First-principles data

[DFT-r2SCAN] barium bismuth cobalt oxide Ba2BiCoO6 (I4/mmm) (remark: the magnetic order is undecided): net moment = 0.00 μB per atom
[r²SCAN+rVV10] titanium aluminum arsenide TiAlAs2 (Pnnm) (remark: the magnetic order is undecided): net moment = 0.02 μB per atom
[r²SCAN+D4] AgAl4GeSb3 (P-43m): net moment = 0.00 μB per atom
[DFT-r2SCAN] magnesium beryllium molybdenum nitride MgBeMo2N4 (R3m): net moment = 0.00 μB per atom
[r²SCAN+rVV10] CdGaSbSe (Pmn2_1): net moment = 0.00 μB per atom
[DFT-r2SCAN] strontium copper oxide SrCuO (P4/nmm): net moment = 0.00 μB per atom
[DFT-r2SCAN] intermetallic Fe4Rh3Ir9 (P4/mmm): net moment = 0.00 μB per atom
[DFT-r2SCAN] L21 Pd2MnAl (remark: the magnetic order is undecided): net moment = 1.09 μB per atom
[r²SCAN+rVV10] copper molybdenum telluride Cu2Mo2Te5 (P2_1/c): net moment = 0.00 μB per atom
[DFT-r2SCAN] GaGe3N5 (P6_3/mmc): net moment = 0.00 μB per atom
[r²SCAN+rVV10] ZrAlSb (P4/nmm): net moment = 0.00 μB per atom
[DFT-r2SCAN] Tb2Fe2Si2C (C2/m) (remark: 4f moments left out): net moment = 0.00 μB per atom
[DFT-r2SCAN] zinc zirconium oxide Zn3ZrO5 (Cmcm): net moment = 0.00 μB per atom
[DFT-r2SCAN] Mg3Rh2H12 (R3): net moment = 0.00 μB per atom
[DFT-PBEsol] intermetallic Co3Cu5 (R-3m) (remark: the magnetic order is undecided): net moment = 0.00 μB per atom
[DFT-r2SCAN] GeV2S4 (P-3m1): net moment = 0.00 μB per atom
[DFT-r2SCAN] lithium ruthenium oxide LiRuO3 (R3c): net moment = 0.00 μB per atom
[r²SCAN+rVV10] Rb2(NH2)Cl (Cmcm): net moment = 0.00 μB per atom
[DFT-r2SCAN] palladium silicide PdSi6 (Cmcm): net moment = 0.00 μB per atom
[DFT-r2SCAN] lanthanum gold indium oxide LaAu2InO4 (P2_12_12_1): net moment = 0.00 μB per atom
[DFT-r2SCAN] CoTi2WN5 (P1): net moment = 0.00 μB per atom
[DFT-r2SCAN] GeMoO4 (P2/c): net moment = 0.00 μB per atom
[DFT-r2SCAN] ordered Sc0.75Ga0.25N (R-3m): net moment = 0.00 μB per atom
[r²SCAN+rVV10] Tl2Te3O7 (P-1): net moment = 0.00 μB per atom
[r²SCAN+rVV10] aluminum zirconium molybdenum sulfide AlZrMoS5 (P1) (remark: the magnetic order is undecided): net moment = 0.01 μB per atom
[DFT-HSE06] cesium silver vanadium sulfide Cs2AgVS4 (Fddd): net moment = 0.00 μB per atom
[r²SCAN+D4] GeBi2Se (I4/mmm): net moment = 0.00 μB per atom
[DFT-r2SCAN] copper indium oxide CuInO (Cc): net moment = 0.00 μB per atom
[DFT-r2SCAN] intermetallic Hf4Ir3Cu (Pm): net moment = 0.00 μB per atom
[r²SCAN+rVV10] niobium vanadium sulfide NbVS3 (P-6m2): net moment = 0.00 μB per atom
[r²SCAN+rVV10] Sn2GeAs4 (P-42c): net moment = 0.00 μB per atom
[DFT-r2SCAN] Y2ScSi2 (P4/mbm): net moment = 0.11 μB per atom